We ran GGA-PBE on NbLaBa2O6 (C2/m) (biaxial ε∥ = +1%, (100) plane) and found that its longest distance from Ba to its first shell of neighbours is 2.873 Å and its strain normal to the (100) plane is -0.674 %.
We ran GGA-PBEsol on BaZrO3 (I4/mcm) (-0.5% uniaxial strain along [001]) (remark: doubtful) and found that its longest distance from Ba to its first shell of neighbours is 3.047 Å.
We ran GGA-PBE on Hf2SnBaO6 (Amm2) and found that its longest distance from Ba to its first shell of neighbours is 3.074 Å.
When TiZrBa2O6 (Amm2) (biaxial ε∥ = +3%, (001) plane) is calculated with GGA-PBEsol, the longest distance from Ba to its first shell of neighbours is 3.023 Å and the strain normal to the (001) plane is -1.867 %.
We ran GGA-PBE on ZnHgBa2O4 (P2) (biaxial ε∥ = +4.5%, (100) plane) and found that its longest distance from Ba to its first shell of neighbours is 2.852 Å and its strain normal to the (100) plane is -4.224 %.
When Ni2BaAs2 (C2/m) (biaxial ε∥ = +1%, (001) plane) is calculated with GGA-PBE, the longest distance from Ba to its first shell of neighbours is 4.211 Å and the strain normal to the (001) plane is -0.992 %.
When BaSrTi2O6 (Pm) (at 6 GPa) is calculated with GGA-PBE, the longest distance from Ba to its first shell of neighbours is 2.906 Å and the change in volume is -4.613 %.
When TiZrSrBaO6 (Pmm2) (uniaxially strained by -0.75% along [001]) is calculated with GGA-PBE, the longest distance from Ba to its first shell of neighbours is 3.014 Å and the mean transverse strain is 0.158 %.
When Ti2PbBaO6 (Pmm2) (biaxial ε∥ = -3%, (001) plane) is calculated with GGA-PBEsol, the longest distance from Ba to its first shell of neighbours is 3.199 Å and the strain normal to the (001) plane is 9.307 %.
We ran GGA-PBE on SrBaF2Cl2 (Imma) (uniaxially strained by +0.5% along [010]) and found that its longest distance from Ba to its first shell of neighbours is 2.679 Å and its mean transverse strain is -0.159 %.
We ran GGA-PBE on Ba2CaHf3O9 (Amm2) (-2.4% uniaxial strain along [100]) and found that its longest distance from Ba to its first shell of neighbours is 3.639 Å and its mean transverse strain is 0.566 %.
We ran GGA-PBEsol on BaH2 (Pnma) (+1.2% uniaxial strain along [100]) and found that its longest distance from Ba to its first shell of neighbours is 2.935 Å and its mean transverse strain is -0.261 %.
We ran GGA-PBEsol on BaSrHf2O6 (Cmmm) (-0.75% uniaxial strain along [100]) and found that its longest distance from Ba to its first shell of neighbours is 3.126 Å and its mean transverse strain is 0.135 %.
We ran GGA-PBEsol on Ca3BaO4 (C2/m) (biaxial ε∥ = -2.25%, (010) plane) and found that its longest distance from Ba to its first shell of neighbours is 2.627 Å and its strain normal to the (010) plane is 1.559 %.
We ran GGA-PBE on AgBa2Si3 (Fddd) and found that its longest distance from Ba to its first shell of neighbours is 3.616 Å.
When BaSbCl (Cc) (+0.5% uniaxial strain along [010]) is calculated with GGA-PBE, the longest distance from Ba to its first shell of neighbours is 3.799 Å and the mean transverse strain is -0.173 %.